At the r²SCAN level, LiMg2Ag [Fm-3m] shows a silver 4d density of states at the Fermi energy per eV per silver atom of 0.025.